Computed values

| formula | space group | system | theory | off-center displacement of Be [Å] |
|---|---|---|---|---|
| beta-Ga2O3 | C2/m | Be on Ga's site, tetrahedral Ga site, charge +1 | DFT (r2SCAN) | 0.38 |